- amorphous SiO2 with 1.4 free OH per nm², one impact of a neutral 25 eV Kr atom, incident along the normal, on a line that passes 0.34 Å from O 0.6 Å below the top and 1.46 Å from Si 1.2 Å below the top, slab at 0 K, depths below the host's highest atom, negative above it: r²SCAN molecular dynamics (remark: one trajectory, not a mean; a learned potential made the glass) distance from the impinging particle to its closest neighbor after 59.7 fs of simulation time 2.13 Å, distance from the impinging particle to its closest neighbor after 79.2 fs of simulation time 2.33 Å, distance from the impinging particle to its closest neighbor after 149.7 fs of simulation time 3.32 Å, distance from the impinging particle to its closest neighbor after 250.2 fs of simulation time 2.64 Å, distance from the impinging particle to its closest neighbor after 398.7 fs of simulation time 2.75 Å, distance from the impinging particle to its closest neighbor after 560.7 fs of simulation time 2.84 Å
- monoclinic hafnium oxide, nearest-neighbor S_{O}–Mg_{Hf} pair, charge +2, at a 3-fold site of O, C1 symmetry, local vibrational mode: the 2nd highest of 2, mainly a stretch of O-S: HSE06 at r²SCAN's lattice (remark: its lab check passed, but had no case like this; may lie within the host's longitudinal optical band) wave number within the harmonic approximation 876 cm-1